{"formula": "β-Si3N4", "sg": "P63/m", "case": "Sb_N, on N bonded to 3 Si at 1.74 Å on average, magnetization 1 μB per cell at charge -1 and 0 μB per cell at charge -2, not the lowest-energy form at charge -2", "xc": "HSE06", "remark": "it has rearranged away from the named sites; one charge is never the lowest (negative U); such barriers missed their lab check, and real ones can be far lower", "height of the crossing point above the initial-state minimum in the configuration coordinate diagram, electron capture at q = -1 [eV]": 0.01, "Marcus barrier for electron capture in charge state -1 [eV]": 0.01, "Marcus activation energy for hole capture by the defect in charge state -2 [eV]": 1.55}
{"formula": "hydroxylated (-111) surface of monoclinic ZrO2, with 4.5 bridging OH groups per nm²", "case": "reaction O-H* + MoO2Cl2 → O-MoOCl2(OH)*, surface cell area 1.33 nm², p = 10 Pa", "xc": "transition-state theory on HSE06-D3(BJ)//r2SCAN+rVV10", "remark": "r2SCAN+rVV10 missed its lab check on sticking probabilities; includes a rearrangement of the surface; with estimated vibrations", "log10(k/s⁻¹) from the adsorbed state at 250 °C": 0.9}
{"formula": "amorphous In-Ga-Zn oxide (In:Ga:Zn = 5:1:6)", "case": "Ga atom (neighbours O at 1.85, 1.94, 2.05 and 2.10 Å; H at 1.59 Å; nearest metal Zn at 3.14 Å; 1.59 Å from the defect) at interstitial H (charge -1; as H on metal; nearest metals Ga at 1.6 Å, Ga at 2.4 Å, Zn at 2.4 Å, Zn at 2.9 Å and In at 3.2 Å)", "xc": "r2SCAN", "remark": "not checked against measurements; a learned potential made the glass; usually not the lowest form at this charge; without the cell's charged background, about 0.2 eV higher per unit of positive charge; with the core hole its sign may differ", "Ga 1s XPS binding energy shift (initial-state approximation) referenced to the mean of all Ga sites in the defect-free film [eV]": -0.18, "Ga 1s binding energy shift in the initial-state approximation, relative to the same atom without the defect [eV]": -0.29}
{"formula": "Hf0.5Zr0.5O2 doped with 12.5% Nb (cation-site basis) in the polar orthorhombic Pca2_1 phase, with 3.12% cation vacancies (cation-site basis) as charge compensation", "case": "unstressed, one Zr14Hf13Nb4O64 SQS, uniform polarization inversion, polar → tetragonal → reversed polar", "xc": "LDA", "remark": "the same calculation in r2SCAN+rVV10 missed its lab check; the tetragonal structure is no minimum here, so the path may pass by others; real films switch at far lower fields", "Ec,int from the path's maximum slope, forward direction [MV/cm]": 14.1, "Ec (intrinsic, max. path slope, backward) [MV/cm]": 11.4}
{"formula": "Mo", "sg": "Im-3m", "case": "Cl_i, alternative low-energy site, Cl coordinated by 6 Mo, 1.58 Å from the nearest ideal Mo position", "xc": "r2SCAN", "remark": "rough, from a coarse k-mesh", "relaxation volume [Å3]": 18.8}
{"formula": "In-Ga-O in the amorphous phase (In:Ga at. ratio 1:1)", "case": "O atom (bonded to 4 In; 2.81 Å from the defect) at an O vacancy holding two H (charge +2; as one H on metal and a hydroxyl; the missing O was bonded to 1 In and 2 Ga; nearest metals Ga at 1.6 Å, In at 2.1 Å, Ga at 2.7 Å, Ga at 3.0 Å and In at 3.2 Å)", "xc": "r2SCAN", "remark": "such values missed their lab check; a learned potential made the glass", "¹⁷O C_Q [MHz]": 1.78, "quadrupolar asymmetry": 0.06}
{"formula": "a-In–Ga–Zn–O with cation ratio In:Ga:Zn = 1:3:6", "case": "O atom (bonded to 1 Ga and 2 Zn; 3.81 Å from the defect) at interstitial H (charge -1; as H on metal; nearest metals Zn at 1.6 Å, Zn at 1.6 Å, In at 2.7 Å, Zn at 3.1 Å and Zn at 3.2 Å)", "xc": "LAK on r2SCAN geometries", "remark": "such values missed their lab check; a learned potential made the glass; usually not the lowest form at this charge; includes a lasting rearrangement of the glass", "¹⁷O C_Q [MHz]": 5.19}
{"formula": "aqueous conversion of [NbO(C2H4NO2)(OH)3]⁻ (distorted octahedral, singlet, ligand bound by 1 amine N and 1 carboxyl O) to [NbO2(C2H4NO2)(OH)]⁻ (trigonal bipyramidal, singlet, ligand bound by 1 amine N and 1 carboxyl O)", "case": "balanced by liquid water; ligand, in any protonation state: glycinate", "xc": "PBE0-D3(BJ)/SMD//B3LYP-D4 with no outer waters", "remark": "not checked against measurements", "standard Gibbs free energy change at 25 °C [kJ mol⁻¹]": 5.7}
{"formula": "CH3O adlayer on Si-terminated TaSi2(10-12)", "case": "supercell area of 1.53 nm²", "xc": "rev-vdW-DF2", "remark": "not checked against measurements; the surface itself rearranges", "adlayer energy of formation normalized per adsorbate, 9.2 adsorbates per nm², reference gases CH4, H2O and H2 [eV]": 0.24}
{"formula": "gas-phase dissociation Zr(vinyl)(OMe)3⁻ → Zr(vinyl)(OMe)2 + OCH3⁻", "xc": "ωB97M-V//ωB97X-D3(BJ)", "remark": "not checked against measurements; the ion is at best metastable", "fragmentation energy at 0 K [eV]": 3.12}
{"formula": "amorphous Si2N2O network", "case": "reaction Si-N + H2O → Si-OH + H-N of one molecule with one Si-N bond, for one 1.87 Å bond chosen to give a low-energy product, with 1 O plus 3 N around the Si under attack and 3 Si around the leaving N, at 89° and 153° to the bond", "xc": "rev-vdW-DF2 on r2SCAN+rVV10 geometries", "remark": "the same calculation in r2SCAN+rVV10 missed its lab check on reaction energies; a learned potential made the glass", "E(product) − E(empty glass) − E(free molecule) [eV]": -1.60}
{"formula": "gas-phase dissociative electron attachment e⁻ + AlH2(NMe2) → AlH(NMe2)⁻ + H", "xc": "PBE0-D3(BJ)//ωB97X-D3(BJ)", "remark": "not checked against measurements", "thermochemical onset at 0 K [eV]": 2.45}
{"formula": "Ge–H bond oxidation in Ge(GeH3)F2-H (germanium cluster model) by aqueous H2O2", "case": "extra explicit H2O: 3, etchant: 1 M, path: alternative to the lowest found, mechanism: one-step oxidation", "xc": "ωB97M-V/SMD//B3LYP-D4", "remark": "this method missed its lab check; a closed shell was kept, though an open one is lower; probably too high, as this functional overestimates saddles with a long O-O bond; ωB97M-V's barriers for Ge and SiGe are far above those from measured etch rates", "Gibbs free energy of activation ΔG‡ at 25 °C for the greatest climb from the reactants or any previously reached minimum [kJ mol⁻¹]": 176.0}
{"formula": "amorphous InGaZnO4 (cooled at 3 K/ps)", "case": "O atom (bonded to 2 In and 1 Zn; 3.63 Å from the defect) at an O vacancy (charge +2; the missing O was bonded to 1 Ga and 2 Zn; nearest metals Ga at 2.0 Å, Zn at 2.1 Å, Zn at 2.7 Å, Ga at 3.1 Å and Ga at 3.1 Å)", "xc": "r2SCAN", "remark": "such values missed their lab check; a learned potential made the glass; the structure isn't a minimum in HSE06; includes a lasting rearrangement of the glass", "¹⁷O C_Q [MHz]": 4.81, "quadrupolar asymmetry": 0.68}
{"formula": "CHF3 on the 2×1 Si(100) surface, each dimer half OH- and half H-terminated, with the OH ends all on one side of the row", "case": "non-dissociative adsorption, θ = 0.85 nm⁻²", "xc": "RPBE-D3//r2SCAN+rVV10", "remark": "not checked against measurements", "energy of adsorption, negative when adsorption is favorable [eV]": -0.18}
{"formula": "SiH3OC(CH3)(CHC(CH3)(O)) on Ru(10-11)", "xc": "r2SCAN+rVV10//rev-vdW-DF2", "remark": "the same calculation in rev-vdW-DF2 missed its lab check on binding energies; a lower, chelated state may have been missed; some starts fell apart, so it may be short-lived", "Gibbs free energy change on adsorption (harmonic) at 200 °C and 10 Pa [eV]": -0.04, "Gibbs free energy change on adsorption (harmonic) at 300 °C and 10 Pa [eV]": 0.23, "Gibbs free energy change on adsorption (harmonic) at 400 °C and 10 Pa [eV]": 0.51}
{"formula": "host Al-O bond close to the interface of an amorphous Al2O3 film on amorphous In3GaZn2O8", "case": "0.0 Å into the amorphous Al2O3 from interface 1, total charge 0, reaction: among the atoms of Al-O + H2, a step that breaks In-O, In-O, Zn-O, O-Al, O-Al, Al-O and H-H and forms Ga-H, Ga-O, In-H, Zn-O, Zn-O, O-Al, O-H and Al-O", "xc": "r2SCAN+rVV10 + transition-state theory with a kT/h prefactor", "remark": "one path at one site in one model; a more direct path may be much lower; may include a change elsewhere in the stack; not checked against measurements", "log10(kf/s⁻¹) with zero-point energy correction at 125 °C": -20.1, "log10(kf/s⁻¹) with zero-point energy correction at 400 °C": -6.4, "log10 of the ZPE-corrected reverse rate constant in s⁻¹ at 125 °C": -14.9, "log10 of the ZPE-corrected reverse rate constant in s⁻¹ at 400 °C": -3.3}
{"formula": "SiC", "sg": "P63mc", "case": "Sn_Si at the Si core of the basal-plane 30° Shockley partial dislocation, 4H polytype, Burgers vector 1/3⟨1-100⟩, line along ⟨11-20⟩, glide plane (0001), core structure: glide set, with its core atoms paired along the line, one defect per 12.3 Å of line", "xc": "r2SCAN", "nearest-neighbor distance of Sn in bulk, q = 0 [angstrom]": 2.09, "Löwdin partial charge of Sn in the bulk for the 0 charge state [e]": 1.09, "relaxation volume in the bulk, charge state 0 [Å3]": 9.6}
{"formula": "single interstitial Zn atom in a-Si4O5N2", "case": "averaged over the lowest-energy site in each cell", "xc": "DD-PBE0 on r2SCAN geometries", "remark": "not checked against measurements; a learned potential made the glass; charge or spin leaves the guest in some cells", "(+2/+1) thermodynamic transition level above the valence band edge [eV]": 3.17, "(+1/0) thermodynamic transition level above the valence band edge [eV]": 3.35}
{"formula": "splitting of CHOH* into CH* + OH* on the mixed aluminum/nickel-terminated NiAl(110) surface", "xc": "harmonic transition-state theory on RPBE//rev-vdW-DF2", "log10 of the forward rate coefficient in s⁻¹ at 200 °C": 11.6, "log10 of the forward rate coefficient in s⁻¹ at 300 °C": 11.9, "log10 of the forward rate coefficient in s⁻¹ at 400 °C": 12.1, "log10 kb (s⁻¹ per site, unit coverages) at 300 °C": 0.8}
{"formula": "Si3Ge (P-4m2) doped with antimony to 7.5×10²⁰ cm⁻³ (6.25% of the germanium sites)", "case": "ordered alloy, neutral dopants in a periodic supercell, undoped r2SCAN lattice parameters, without SOC", "xc": "LAK on r2SCAN geometries", "remark": "not checked against measurements; the sampled k-points may miss some valleys", "Fermi level position above the CBM (pristine host, same electron density, compensating jellium) [eV]": 0.359}
{"formula": "gas-phase dissociative ionization e⁻ + c-C3H6 → C3H5 (SMILES [CH]1CC1) + H⁺ + 2 e⁻", "case": "parent molecule: cyclopropane", "xc": "CCSD(T)//ωB97X-D3(BJ)", "thermochemical onset at 0 K [eV]": 18.22}
{"formula": "the third transition state in the aqueous cleavage of the Si-O bond of SiF3-OSO2OH (a cluster model of SiO2 in sulfuric acid) by water", "case": "3 further explicit waters, in pure water, associative path; at this point: Si-O breaks", "xc": "B3LYP-D4/C-PCM", "Si–O_LG distance (LG: leaving group) [angstrom]": 2.174, "magnitude of the unstable-mode frequency [cm⁻¹]": 120}
{"formula": "the gas-phase reaction Cu(acac)(PF3) → Cu(acac) + PF3", "case": "acac: acetylacetonato", "xc": "a collision-limit estimate on PBE0-D3(BJ)", "remark": "not checked against measurements", "common logarithm of an upper bound on the high-pressure-limit rate constant in s⁻¹ at 200 °C": 2.0, "common logarithm of an upper bound on the high-pressure-limit rate constant in s⁻¹ at 300 °C": 4.7, "common logarithm of an upper bound on the high-pressure-limit rate constant in s⁻¹ at 400 °C": 6.7}